DFT results

TeS2 (R-3m) by AMSET (on r²SCAN's bands) -> electron mobility in the cell 170.6 cm2/V·s, μh in the photovoltaic cell 24.2 cm2/V·s
InSb3Se6 (P21/m) by AMSET (on r²SCAN's bands) -> electron mobility in the cell 101.9 cm2/V·s, μh in the photovoltaic cell 38.5 cm2/V·s
half-Heusler SnPtZr by AMSET (on r²SCAN's bands) -> electron mobility in the cell 72.3 cm2/V·s, μh in the photovoltaic cell 85.3 cm2/V·s
Bi₂CaO₅ (Pbca, orthorhombic) by AMSET (on r²SCAN's bands) -> electron mobility in the cell 33.7 cm2/V·s, μh in the photovoltaic cell 1.3 cm2/V·s
Ba5Bi2Te2S6 (P-3m1) by AMSET (on r²SCAN's bands) -> electron mobility in the cell 186.7 cm2/V·s, μh in the photovoltaic cell 41.0 cm2/V·s
PtNa₂S₂ (Cmc2₁, orthorhombic) by AMSET (on r²SCAN's bands) -> electron mobility in the cell 15.8 cm2/V·s, μh in the photovoltaic cell 3.6 cm2/V·s
BaAs₂ (Pc, monoclinic) by AMSET (on r²SCAN's bands) -> electron mobility in the cell 23.0 cm2/V·s, μh in the photovoltaic cell 6.2 cm2/V·s
chalcopyrite cadmium silicon diarsenide by AMSET (on r²SCAN's bands) -> electron mobility in the cell 2395.4 cm2/V·s, μh in the photovoltaic cell 368.2 cm2/V·s
half-Heusler TiPdSn (F-43m) by AMSET (on r²SCAN's bands) -> electron mobility in the cell 109.2 cm2/V·s, μh in the photovoltaic cell 53.6 cm2/V·s
ZnCd₂S₃ (Cmc2₁, orthorhombic), light: lamp, lifetime: 1, gap: HSE06, bands: semilocal by AMSET (on r²SCAN's bands) -> electron mobility in the cell 254.7 cm2/V·s, μh in the photovoltaic cell 15.0 cm2/V·s
BeHg₂Te₃ (Imm2, orthorhombic), light: lamp, lifetime: 1, gap: HSE06, bands: semilocal by AMSET (on r²SCAN's bands) -> electron mobility in the cell 1121.0 cm2/V·s, μh in the photovoltaic cell 132.8 cm2/V·s
ordered Mg₀.₅Cd₀.₅Te₀.₇₅Se₀.₂₅ (Cmm2, orthorhombic), light: 638, lifetime: 1, gap: HSE06, bands: semilocal by AMSET (on r²SCAN's bands) -> electron mobility in the cell 231.8 cm2/V·s, μh in the photovoltaic cell 21.3 cm2/V·s